First-principles data

Compound  Symmetry  Functional  Energy of formation [eV/atom]
SrZn3  R-3m  PET-OMat-S (machine-learned potential)  -0.22